{"formula": "Ti4B5O", "sg": "Cmcm", "xc": "r2SCAN", "bulk elastic modulus [GPa]": 247}